Calculated properties

Calculations on Ru incorporated on the Hf sublattice (RuHf) in monoclinic hafnia (charge -1, spin 1/2, about C1 symmetry, nucleus: Hf with 7 O at 2.04 to 2.25 Å, 3.32 Å from the atom with the most spin) with HSE yield a spin density integrated over the atom's Voronoi cell of 0.001 electrons and a N_d↑ − N_d↓ in the atom's PAW sphere of 0.001 electrons.
With DD-PBE0 on HSE06 geometries, we obtain for a Pt substitutional adjacent to an As substitutional (PtSi–AsSi) in silicon (charge 0, spin 1/2, about Cs symmetry, nucleus: Si with 4 Si at 2.35 to 2.36 Å, 3.85 Å from the atom with the most spin, mean of 2 alike) a spin density integrated over the atom's Voronoi cell of 0.043 electrons.
With r2SCAN on HSE06 geometries, we obtain for a C interstitial adjacent to a C interstitial (Cᵢ–Cᵢ) in 4H-silicon carbide (#186) (4H polytype, charge +1, spin 1/2, about Cs symmetry, nucleus: C with 4 Si at 1.80 to 1.90 Å, 2.8 Å from the atom with the most spin, mean of 2 alike) a spin density integrated over the atom's Voronoi cell of 0.064 electrons.
With r2SCAN on HSE06 geometries, we obtain for an O interstitial adjacent to a Si antisite on the N site (Oᵢ–Si_N) in β-silicon nitride (charge 0, spin 1/2, on the N site with 3 Si at a mean 1.74 Å, about C1 symmetry, nucleus: Si with 4 N at 1.71 to 1.74 Å, 3.44 Å from the atom with the most spin) (remark: this charge is never the stable one) a spin density integrated over the atom's Voronoi cell of 0.002 electrons.
With PBEsol on HSE06 geometries, we obtain for B on Si's site next to P on Si's site in α-quartz SiO2 (P3221) (charge +1, spin 1/2, about C1 symmetry, nucleus: Si with 4 O at 1.59 to 1.67 Å, 1.67 Å from the atom with the most spin) a spin density integrated over the atom's Voronoi cell of -0.003 electrons.